monoclinic AgAu2Cu2In2 in C2/m, #12
functional: r²SCAN
average distance from the In site to its 13 nearest neighbors: 2.963 Å